Simulation summary

Formula, Theory, Remark, Result
"silver gallium sulfide (103) on copper aluminum diselenide (103), fit 2", HSE06 hybrid DFT, not checked against measurements, valence band step from the substrate to the film -0.60 eV; conduction band step from the substrate to the film -0.62 eV
"film of crystalline Ir3Sc on hafnium oxide, interfacial oxygen 2 nm⁻²", r2SCAN meta-GGA, a learned potential made the glass; this method failed its lab check, effective workfunction Φ_eff 4.545 eV
P4/nmm SnO(001) on Pnnm RuP2(101), r²SCAN+rVV10, -, work of separation W_sep 1.13 J m⁻²; shortest distance across the interface 2.50 Å; interface dipole potential step ΔV -1.06 eV
Ia-3 In2O3(110) on Pnma BaI2(101), r²SCAN+rVV10, -, work of separation W_sep 0.76 J m⁻²; shortest distance across the interface 2.59 Å; interface dipole potential step ΔV -0.29 eV
rhombohedral alumina(0001)/1L-InSe, r²SCAN+rVV10, an idealized interface; this method failed its lab check, clamped-ion inverse interface capacitance 4.5 m²/F; extra SiO₂-equivalent thickness with electronic screening only 1.6 Å
cadmium telluride (111)B on LSO(11-1), r²SCAN+rVV10 with HSE06 band edges, -, valence band step from the substrate to the film 2.98 eV; conduction band step from the substrate to the film -2.25 eV
LaAlxSc1−xO3 (x = 0.25)/SrZrxHf1−xO3 (x = 0.5) heterojunction on SrZr0.5Hf0.5O3(001), a dielectric-dependent hybrid+SOC, this method failed a lab check: barrier for electrons, conduction band step from the first layer to the second layer -0.507 eV
palladium(111)/KNdS2(0001), r²SCAN+rVV10, this method failed a lab check: work of separation, work of separation W_sep 0.42 J m⁻²
vanadium nitride (100) contact to 1L-MoSSe (Se side down), r²SCAN+rVV10, -, work per unit area to rigidly separate the interface 0.583 J m⁻²; interlayer distance 3.003 Å; contact work function 3.775 eV; vacuum level shift on adding the 2D layer 1.047 eV
lead selenide (100) on ruthenium ditelluride (100), r²SCAN+rVV10 with HSE06 band edges, -, valence band step from the substrate to the film 0.09 eV
NbAl3 on Ge(110), r2SCAN meta-GGA, -, interfacial energy γ 1.34 J m⁻²
Ge/Al0.875Ga0.125As on GaAs(110), HSE06+SOC, this method failed a lab check: barrier for electrons, conduction band step from the first layer to the second layer 0.081 eV
cubic germanium telluride (111)/CaAgP(10-10), r²SCAN+rVV10, -, work of separation W_sep 1.29 J m⁻²; shortest distance across the interface 2.55 Å; interface dipole potential step ΔV 1.78 eV
β-In0.25Ga1.75O3/β-Al0.75In0.5Ga0.75O3 on β-Ga2O3(010), a dielectric-dependent hybrid+SOC, -, conduction band step from the first layer to the second layer 0.190 eV; theoretical bandgap of the first layer 4.846 eV; theoretical bandgap of the second layer 4.960 eV
beryllium selenide (110) on tetragonal barium titanate (100), r²SCAN+rVV10 with HSE06 band edges, -, valence band step from the substrate to the film 1.56 eV; conduction band step from the substrate to the film 1.61 eV
In0.375Al0.625Sb/In0.75Ga0.25Sb on InAs0.25Sb0.75(001), HSE06+SOC, -, conduction band step from the first layer to the second layer -0.732 eV; valence band step from the second layer to the first layer -0.203 eV; theoretical bandgap of the first layer 1.019 eV; theoretical bandgap of the second layer 0.084 eV
lanthanum monotelluride (100)/copper zinc germanium sulfide (001), r²SCAN+rVV10, -, shortest distance across the interface 2.59 Å; interface dipole potential step ΔV -1.75 eV
SnF3(100) covered by iron palladium (001), r²SCAN+rVV10 with HSE06 band edges, this method failed a lab check: a barrier's change between two metals on one substrate, barrier height Φ_Bn 1.13 eV; barrier height Φ_Bp 2.84 eV
rubidium bromide (100) covered by SrPd5(10-10), r²SCAN+rVV10 with HSE06 band edges, this method failed a lab check: a barrier's change between two metals on one substrate, barrier height Φ_Bn 2.36 eV; barrier height Φ_Bp 3.00 eV
nickel germanide on a silicon(111) substrate, r²SCAN with HSE06 band edges, -, barrier height Φ_Bn 0.48 eV; barrier height Φ_Bp 0.64 eV
Ti2AlN(0001)/Pd7Se4(110), r²SCAN+rVV10, -, work of separation W_sep 4.21 J m⁻²; shortest distance across the interface 2.44 Å; contact potential difference (CPD) -0.40 eV
P6/mmm LaGa2(10-11) on P6/mmm TaB2(10-11), r²SCAN+rVV10, -, work of separation W_sep 2.25 J m⁻²; shortest distance across the interface 2.22 Å; contact potential difference (CPD) -0.75 eV
I-42d AgAlSe2(101) on P63cm YInO3(10-10), r²SCAN+rVV10, -, work of separation W_sep 1.00 J m⁻²; shortest distance across the interface 1.74 Å; interface dipole potential step ΔV 1.81 eV
AlInAs2(100) [zincblende (110)] on NaMgAs(001), r²SCAN+rVV10 with HSE06 band edges, -, valence band step from the substrate to the film -0.73 eV; conduction band step from the substrate to the film -1.09 eV